Calculated properties

crystal, symmetry, system, theory, remark, γ_surf [J m⁻²]
ZnGeO3, Pnma, "(100) surface, 10.1 Å film", DFT (PBEsol), -, 1.1
(110)-oriented Sc₃TiIr₄ surface, P4/mmm, d_slab = 4.4 Å, PET-MAD-S 1.6 (machine-learned potential), -, 2.0
(110)-oriented RbKCdO₂ surface, I4mm, d_slab = 5.6 Å, r2SCAN meta-GGA, -, 0.2
HfSn2GeO8, Cmmm, "(010) surface, 10.0 Å film", vdW-DF3-opt2, doubtful: it includes the strain energy of another functional's geometry, 1.4
(101)-oriented YRh₂Zn₂ surface, P4/mbm, d_slab = 11.2 Å, DFT (PBEsol), "doubtful: the cell, or its vacuum, may be too small for this result", 1.3
KHSe3, P-1, "(100) surface, 12.6 Å film", PBEsol+D3(BJ), doubtful: it includes the strain energy of another functional's geometry, 0.4
(100)-oriented SrIrSi surface, P4/nmm, d_slab = 12.2 Å, DFT (PBEsol), -, 1.2
Au3Sn3Bi, R-3, "(0001) surface, 12.1 Å film", HSE06 hybrid DFT, doubtful: it includes the strain energy of another functional's geometry, 0.4
(010)-oriented ZrCuSn surface, Pnma, d_slab = 6.5 Å, r2SCAN meta-GGA, -, 1.6
(110)-oriented IrNiCu₂ surface, P4mm, d_slab = 7.4 Å, HSE06 hybrid DFT, doubtful: it includes the strain energy of another functional's geometry, 2.0
Mg2CdZn2Se5, Imm2, "(100) surface, 8.2 Å film", DFT-LDA, doubtful: it includes the strain energy of another functional's geometry, 0.6
(100)-oriented Cs₂PdHgCl₆ surface, I4/mmm, d_slab = 14.8 Å, r2SCAN+SOC, doubtful: it includes the strain energy of another functional's geometry, 0.2